Calculated properties

r2SCAN meta-GGA gives MoPt [#51] a heat of formation of -0.3 eV atom⁻¹.